First-principles data

According to r²SCAN+rVV10, ZnMnIn4S8 in Cm, #8 has an effective mass of electrons of 0.22 m₀.
At the r²SCAN+U+rVV10 level, LiTiCl4 in P2/m, #10 shows an effective mass of electrons of 14.00 m₀.
At the r²SCAN level, CdAs in Pbca, #61 shows an effective mass of electrons of 0.24 m₀.
According to r²SCAN+rVV10, AgC12N2H8Cl in C2, #5 has an effective mass of electrons of 3.50 m₀.
According to r²SCAN, Li2Ti2CoIrSi2 in P-4m2 has an effective mass of electrons of 1.80 m₀.
According to r²SCAN+rVV10, Cs2KInBi2 in Ibam, #72 has an effective mass of electrons of 0.13 m₀.
At the r²SCAN+rVV10 level, NaLa2AgSe4 in P2/m shows an effective mass of electrons of 0.74 m₀.
According to r²SCAN+rVV10, Ac2SnBr8 in C2/m, #12 has an effective mass of electrons of 1.20 m₀.
At the r²SCAN+rVV10 level, Rb2Co3Se4 in Fmmm, #69 shows an effective mass of electrons of 1.80 m₀.
At the r²SCAN level, BaTi(PO4)2 in C2/m shows an effective mass of electrons of 3.20 m₀.
At the r²SCAN+rVV10 level, K5CaTaP4 in Cc, #9 shows an effective mass of electrons of 4.00 m₀.
At the r²SCAN level, Ag2SeCl in P21/c, #14 shows an effective mass of electrons of 0.88 m₀.
According to r²SCAN, BaSr4Ti5O15 in P4/mmm, #123 has an effective mass of electrons of 0.72 m₀.
At the r²SCAN+rVV10 level, YAgNpS4 in Imma, #74 shows an effective mass of electrons of 4.60 m₀.
At the r²SCAN level, CaHo2S4 in Pnma, #62 shows an effective mass of electrons of 0.48 m₀.
At the r²SCAN+U level, Cs2PbCo3F12 in P-1, #2 shows an effective mass of electrons of 12.00 m₀.
At the r²SCAN+rVV10 level, C8H13NO2 in P21 shows an effective mass of electrons of 5.50 m₀.
According to r²SCAN, Mg3Nb6O11 in P-3m1, #164 has an effective mass of electrons of 1.40 m₀.
At the r²SCAN level, NaBiP4O12 in P21/c, #14 shows an effective mass of electrons of 1.10 m₀.
According to r²SCAN+rVV10, CsGdS2 in P63/mmc has an effective mass of electrons of 0.56 m₀.
According to r²SCAN, monoclinic LiYO2 has an effective mass of electrons of 0.50 m₀.
At the r²SCAN level, CsTlIrF6 in P312, #149 shows an effective mass of electrons of 27.00 m₀.
According to r²SCAN, ThCoBi in F-43m, #216 has an effective mass of electrons of 0.48 m₀.
According to r²SCAN+rVV10, C4H2ClF6N3O in P-1, #2 has an effective mass of electrons of 5.00 m₀.
At the r²SCAN level, CuIrS2 in P2/m, #10 shows an effective mass of electrons of 0.36 m₀.
According to r²SCAN, Sr2ZnO2BrCl in I4mm, #107 has an effective mass of electrons of 0.40 m₀.
According to r²SCAN+rVV10, CeBiNSe2 in P4/nmm, #129 has an effective mass of electrons of 0.22 m₀.
According to r²SCAN+rVV10, Rb3Mg2NpS6 in C2/m, #12 has an effective mass of electrons of 7.40 m₀.
At the r²SCAN level, YSbO4 in I41/a, #88 shows an effective mass of electrons of 0.45 m₀.
According to r²SCAN, Zn2TiO4 in Fd-3m, #227 has an effective mass of electrons of 4.50 m₀.
At the r²SCAN+rVV10 level, K3Tb3PaS8 in R-3m, #166 shows an effective mass of electrons of 0.85 m₀.
According to r²SCAN, In6WO12 in R-3, #148 has an effective mass of electrons of 0.28 m₀.